Computed values

CdF3H [P21/c, No. 14] by r2SCAN -> Cd-site V_zz -6.50 ×10²¹ V/m², η_Q(Cd) 0.66, H-site V_zz 1.60 ×10²¹ V/m², η_Q(H) 0.02, H quadrupolar coupling constant C_Q (absolute value) 0.110 MHz, highest ν_NQR(H) 0.083 MHz
AcCu2Al [R-3m] by r2SCAN -> Ac-site V_zz -29.2 ×10²¹ V/m², η_Q(Ac) 0.00, Cu-site V_zz 6.51 ×10²¹ V/m², η_Q(Cu) 0.00, Cu quadrupolar coupling constant C_Q (absolute value) 34.6 MHz, highest ν_NQR(Cu) 17.3 MHz
CeCuKTe3 [Cmcm, No. 63] by r²SCAN+rVV10 -> K-site V_zz 0.32 ×10²¹ V/m², η_Q(K) 0.21, K quadrupolar coupling constant C_Q (absolute value) 0.470 MHz, highest ν_NQR(K) 0.236 MHz, Cu-site V_zz -0.22 ×10²¹ V/m², η_Q(Cu) 0.58
PSnY2 [R-3m, No. 166] by r²SCAN+rVV10 -> Y-site V_zz -0.42 ×10²¹ V/m², η_Q(Y) 0.00, Sn-site V_zz -29.9 ×10²¹ V/m², η_Q(Sn) 0.00, P-site V_zz -0.02 ×10²¹ V/m²
Y3AuIn2 [P4/mmm] by r2SCAN -> In-site V_zz -8.88 ×10²¹ V/m², η_Q(In) 0.00, In quadrupolar coupling constant C_Q (absolute value) 166 MHz, highest ν_NQR(In) 27.6 MHz
F6Fe2Zn [P21/c, No. 14] by r²SCAN+U -> Zn-site V_zz 2.77 ×10²¹ V/m², η_Q(Zn) 0.73, Zn quadrupolar coupling constant C_Q (absolute value) 8.17 MHz, highest ν_NQR(Zn) 2.26 MHz, Fe-site V_zz 18.8 ×10²¹ V/m², η_Q(Fe) 0.20
AlB2-type chromium diboride by r2SCAN -> Cr-site V_zz -2.00 ×10²¹ V/m², η_Q(Cr) 0.02, Cr quadrupolar coupling constant C_Q (absolute value) 7.25 MHz, highest ν_NQR(Cr) 3.62 MHz, B-site V_zz 0.55 ×10²¹ V/m², η_Q(B) 0.15
Ag2Ge4HfZr [P4mm, No. 99] by r2SCAN -> Hf-site V_zz 2.70 ×10²¹ V/m², η_Q(Hf) 0.00, Hf quadrupolar coupling constant C_Q (absolute value) 220 MHz, highest ν_NQR(Hf) 47.2 MHz, Zr-site V_zz 2.05 ×10²¹ V/m², η_Q(Zr) 0.00
Cs3S3SbSe [R3c, No. 161] by r²SCAN+rVV10 -> Cs-site V_zz -10.5 ×10²¹ V/m², η_Q(Cs) 0.18, Cs quadrupolar coupling constant C_Q (absolute value) 0.875 MHz, highest ν_NQR(Cs) 0.187 MHz, Sb-site V_zz -2.71 ×10²¹ V/m², η_Q(Sb) 0.00
Sr6PoSe5 [C2/m] by r²SCAN+rVV10 -> Po-site V_zz -0.84 ×10²¹ V/m², η_Q(Po) 0.09
YPd4Ga2Al [R-3m] by r2SCAN -> Al-site V_zz -0.26 ×10²¹ V/m², η_Q(Al) 0.00, Al quadrupolar coupling constant C_Q (absolute value) 0.908 MHz, highest ν_NQR(Al) 0.272 MHz
gadolinium tungstate [C2/c, No. 15] by r2SCAN -> Gd-site V_zz -4.36 ×10²¹ V/m², η_Q(Gd) 0.38, Gd quadrupolar coupling constant C_Q (absolute value) 134 MHz, highest ν_NQR(Gd) 68.5 MHz
CNiV3 [P21/m, No. 11] by r2SCAN -> Ni-site V_zz -2.49 ×10²¹ V/m², η_Q(Ni) 0.07, Ni quadrupolar coupling constant C_Q (absolute value) 9.75 MHz, highest ν_NQR(Ni) 4.88 MHz, C-site V_zz 0.30 ×10²¹ V/m², η_Q(C) 0.16
bromobenzeneboronic acid [P-1, No. 2] by r²SCAN+rVV10 -> B-site V_zz 3.11 ×10²¹ V/m², η_Q(B) 0.44, B quadrupolar coupling constant C_Q (absolute value) 3.05 MHz, highest ν_NQR(B) 1.57 MHz, Br-site V_zz 72.7 ×10²¹ V/m², η_Q(Br) 0.07
CuMoRh2 [Pmmn, No. 59] by r2SCAN -> Mo-site V_zz 2.37 ×10²¹ V/m², η_Q(Mo) 0.55, Mo quadrupolar coupling constant C_Q (absolute value) 1.26 MHz, highest ν_NQR(Mo) 0.359 MHz, Rh-site V_zz -2.69 ×10²¹ V/m², η_Q(Rh) 0.11
Ti9Ta4Al11 [Cmmm] by r2SCAN -> Ta-site V_zz 7.23 ×10²¹ V/m², η_Q(Ta) 0.65, Ta quadrupolar coupling constant C_Q (absolute value) 554 MHz, highest ν_NQR(Ta) 113 MHz
Ti3RhC [Cmcm] by r2SCAN -> Rh-site V_zz -0.84 ×10²¹ V/m², η_Q(Rh) 0.50, C-site V_zz -0.05 ×10²¹ V/m², η_Q(C) 0.29
MnRhPtGa [Pmmm] by r2SCAN -> Ga-site V_zz -2.06 ×10²¹ V/m², η_Q(Ga) 0.15, Ga quadrupolar coupling constant C_Q (absolute value) 8.52 MHz, highest ν_NQR(Ga) 4.27 MHz
C4H7AsO2S2 [Fdd2, No. 43] by r²SCAN+rVV10 -> As-site V_zz -26.5 ×10²¹ V/m², η_Q(As) 0.62, As quadrupolar coupling constant C_Q (absolute value) 199 MHz, highest ν_NQR(As) 106 MHz
NiPd4Se8 [R-3m] by r2SCAN -> Ni-site V_zz -1.25 ×10²¹ V/m², η_Q(Ni) 0.00, Ni quadrupolar coupling constant C_Q (absolute value) 4.89 MHz, highest ν_NQR(Ni) 2.45 MHz
Ca3Rh8Sr [R3m, No. 160] by r2SCAN -> Sr-site V_zz -0.05 ×10²¹ V/m², η_Q(Sr) 0.28, Sr quadrupolar coupling constant C_Q (absolute value) 0.367 MHz, highest ν_NQR(Sr) 0.061 MHz
CaMnCmTiO6 [Pc] by r²SCAN+U -> Ca-site V_zz -2.37 ×10²¹ V/m², η_Q(Ca) 0.51, Ca quadrupolar coupling constant C_Q (absolute value) 2.34 MHz, highest ν_NQR(Ca) 0.488 MHz, Mn-site V_zz 5.50 ×10²¹ V/m², η_Q(Mn) 0.59
Hf2NbPd [P4/mmm, No. 123] by r2SCAN -> Hf-site V_zz 7.88 ×10²¹ V/m², η_Q(Hf) 0.00, Hf quadrupolar coupling constant C_Q (absolute value) 642 MHz, highest ν_NQR(Hf) 138 MHz, Nb-site V_zz 9.99 ×10²¹ V/m², η_Q(Nb) 0.00
CaCuS2SeY [Cmcm, No. 63] by r2SCAN -> Cu-site V_zz 2.22 ×10²¹ V/m², η_Q(Cu) 0.51, Cu quadrupolar coupling constant C_Q (absolute value) 11.8 MHz, highest ν_NQR(Cu) 6.16 MHz, Se-site V_zz -7.00 ×10²¹ V/m², η_Q(Se) 0.24